First-principles data

trigonal cesium lithium chromium hydride (Cs2LiCrH6) (P-3m1) / r2SCAN + spin-orbit coupling / orbital moments (spins along a, Cr): -0.016 μB / orbital moments (spins along [0.50 1 0.08], Cr): -0.016 μB
MgFeTeO6 (P312) / r2SCAN + spin-orbit coupling / orbital moments (spins along [1 0 0.84], Fe): 0.001 μB / orbital moments (spins along [−0.69 0 1], Fe): 0.016 μB
tetragonal Ti2Co2Zn intermetallic (P4/mbm) / r2SCAN + spin-orbit coupling / orbital moments (spins along c, Co): 0.032 μB / orbital moments (spins along a, Co): 0.030 μB
monoclinic nickel rhodium sulfide (NiRhS4) (P2_1/c) / r2SCAN + spin-orbit coupling / orbital moments (spins along b, Rh): 0.014 μB / orbital moments (spins along [−0.20 0 1], Ni): 0.057 μB / orbital moments (spins along [−0.20 0 1], Rh): 0.001 μB
monoclinic bismuth iron oxide (BiFeO3) (Pm) / r2SCAN + spin-orbit coupling / orbital moments (spins along [1 0 −0.05], Fe): 0.020 μB / orbital moments (spins along b, Fe): 0.019 μB
tetragonal Co3AuAl4 intermetallic (P4/mmm) / r2SCAN + spin-orbit coupling / orbital moments (spins along c, Au): 0.015 μB / orbital moments (spins along c, Al): -0.003 μB / orbital moments (spins along a, Al): -0.003 μB
tetragonal TiCrPd6 intermetallic (P4/mmm) / r2SCAN + spin-orbit coupling / orbital moments (spins along c, Cr): -0.011 μB / orbital moments (spins along a, Cr): -0.005 μB
orthorhombic AsNNi2Sr (Cmcm) / r2SCAN + spin-orbit coupling / orbital moments (spins along [1 0.17 0], Ni): 0.034 μB
MnPd2Au (Fm-3m) / r2SCAN + spin-orbit coupling / orbital moments (spins along c, Mn): 0.018 μB / orbital moments (spins along a, Mn): 0.016 μB / orbital moments (spins along a, Au): 0.009 μB
CoRh6Ir (P4/mmm) / r2SCAN + spin-orbit coupling / orbital moments (spins along a, Co): 0.061 μB
orthorhombic Fe2Pd6Cu intermetallic (Fmmm) / r2SCAN + spin-orbit coupling / orbital moments (spins along c, Fe): 0.048 μB / orbital moments (spins along a, Fe): 0.045 μB
monoclinic Pd5Pt intermetallic (C2/m) / r2SCAN + spin-orbit coupling / orbital moments (spins along [0.14 0 1], Pt): 0.251 μB / orbital moments (spins along b, Pt): 0.232 μB
Na4CrIr3S8 (R-3m) / r2SCAN + spin-orbit coupling / orbital moments (spins along [−0.42 −0.85 1], Cr): -0.022 μB / orbital moments (spins along [−0.42 −0.85 1], Ir): 0.016 μB / orbital moments (spins along a, Cr): -0.014 μB
BaCoZnP (P4/nmm) / r2SCAN + spin-orbit coupling / orbital moments (spins along a, Co): 0.007 μB
trigonal barium iron molybdenum oxide (Ba3Fe2MoO9) (P-3m1) / r2SCAN + spin-orbit coupling / orbital moments (spins along c, Fe): 0.020 μB / orbital moments (spins along a, Fe): 0.019 μB
heideite (FeS4Ti2) / r2SCAN + spin-orbit coupling / orbital moments (spins along [0.40 0 1], Fe): 0.071 μB / orbital moments (spins along [0.40 0 1], Ti): -0.012 μB / orbital moments (spins along b, Fe): 0.053 μB